Computed values

Ba4CuTa3O12 (space group Cm) by r2SCAN → net magnetic moment 0.0 μB per atom
Li2NiO3 (space group No. 12), (110) surface, spin polarisation off by r2SCAN (remark: may be polar) → surface energy 1.8 J/m²
Rh(111) at 160 °C and 100 Pa by VASP (RPBE) → lowest exchange energy with the second layer 0.00 eV, barrier of O + H 1.26 eV, barrier of OH + H 0.92 eV, log10 of the cleaning time in seconds 1.51
BN: monolayer hexagonal BN with 3 C added and 1 N removed, structure 104ba0 by our DFT code (PBEsol) → energy from the start 0.16 eV